Calculated properties

Calculations on V(Cd) (q = 0) (site 5 of 5) in MgCd5Se2Te4 (P3m1, trigonal) (36-atom cell, chemical potentials of the pure elements) with DFT-HSE06 (remark: doubtful: it includes the strain energy of another functional's geometry) yield a formation energy of 4.23 eV.